Li3Ge [Fm-3m] by PBEsol => total magnetic moment per atom 0.00 μB/atom
ThCoH4 [F-43m] by r²SCAN => E_coh 3.64 eV atom⁻¹